DFT results

[PBEsol] Ru in Fm-3m, under a constant hydrostatic pressure of 4 GPa, in tension along [100], other stresses relaxed, stress and strain counted from the hydrostatic state: true tensile stress at 1% strain = 3.53 GPa, true tensile stress at 2.5% strain = 8.72 GPa, true tensile stress at 5% strain = 17.8 GPa
[r²SCAN] Mo in Im-3m, ordered substitutional alloy with Zn occupying 1/16 of the Mo sites, neutral Mo15Zn cell of symmetry Pm-3m, in tension along [100], other stresses relaxed: true tensile stress at 1% strain = 3.36 GPa, true tensile stress at 2.5% strain = 8.03 GPa, true tensile stress at 5% strain = 14.7 GPa, true tensile stress at 7.5% strain = 20.0 GPa, true tensile stress at 10% strain = 23.9 GPa, true tensile stress at 12.5% strain = 25.4 GPa
[PBEsol] GaSb in F-43m, in tension along [100], other stresses relaxed: true tensile stress at 30% strain = 10.8 GPa
[PBEsol] AlCo in Pm-3m, in tension along [100], other stresses relaxed (remark: past the first instability in r2SCAN): true tensile stress at 42.5% strain = 38.2 GPa, true tensile stress at 45% strain = 40.2 GPa, true tensile stress at 47.5% strain = 41.9 GPa, true tensile stress at 50% strain = 43.4 GPa, true tensile stress at 52.5% strain = 44.5 GPa, true tensile stress at 55% strain = 45.3 GPa